{"compound": "ZnSe", "system": "(10-10) thin film, about 10 Å thick, with O for the outermost Se", "method": "PBE+D3(BJ)", "CBM depth below vacuum [eV]": 4.56}
{"compound": "D019 WIr3", "space_group": "P63/mmc, #194", "system": "(0001)-oriented surface, 4.4 Å film", "method": "rev-vdW-DF2", "remark": "doubtful: it includes the strain energy of another functional's geometry", "surface energy per unit area [J/m²]": 3.00}
{"compound": "ordered Sn0.5Ge0.25Si0.25O2", "space_group": "Imm2, #44", "system": "In substituting for Sn (site 1 of 2), 1 in 8", "method": "PBE+D3", "remark": "doubtful: it includes the strain energy of another functional's geometry", "ΔE_sub [eV]": 2.19}
{"compound": "InGaAsSb", "space_group": "R3m", "method": "DFT (r2SCAN)", "atomic volume [Å³/atom]": 28.9}
{"compound": "alpha-TiBr3", "system": "atomically thin sheet, 1 layer", "method": "DFT (r2SCAN)", "largest local magnetic moment (spin contribution) [μB]": 0.851}
{"compound": "PbCd2SeTe2", "space_group": "Cm", "method": "DFT (PBEsol)", "atomic volume [Å³/atom]": 32.1}
{"compound": "NaLaTi2O6", "space_group": "P4/mmm", "method": "DFT (PBE)", "computed band gap E_g [eV]": 2.03}
{"compound": "Ru2HgSi", "space_group": "P4/mmm, #123", "system": "(110)-oriented surface, 4.1 Å film", "method": "DFT (PBE)", "electronic DOS in a window of about ±0.2 eV centered on the Fermi energy [states/eV per atom]": 1.652}
{"compound": "ordered Ga0.5Al0.5Sb", "space_group": "P-4m2, #115", "method": "DFT (r2SCAN)", "atomic volume [Å³/atom]": 29.2}
{"compound": "SrCu2Sb2", "space_group": "P4/nmm", "system": "neutral Sb vacancy (5-fold site), 30-atom cell, from the pure elements", "method": "DFT (r2SCAN)", "remark": "doubtful: it includes the strain energy of another functional's geometry", "formation enthalpy [eV]": 2.70}
{"compound": "delafossite PdCoO2", "space_group": "R-3m", "method": "DFT (PBEsol)", "Fermi-surface average of v_F [10⁵ m/s]": 4.465}
{"compound": "ordered Ba0.5Sr0.5Zr0.5Ti0.5O3", "space_group": "I-4, #82", "method": "MACE-MPA-0+D3(BJ) (machine-learned potential)", "formation enthalpy [eV atom⁻¹]": -3.40}